DFT results

formula & symmetry & system & method & remark & PL band width W(0 K) for electron capture by the +2 state [eV] \\
\hline
monoclinic HfO2 & P21/c & C on O's site, on the O site with 3 Hf neighbours at a mean 2.08 Å, net spin 0 μB at charge +2 and 1 μB at charge +1, in a metastable form at charge +2 & r2SCAN & one charge is never the lowest (negative U); the spin is unsure; a lower electronic state was found; such values missed their lab check & 0.53 \\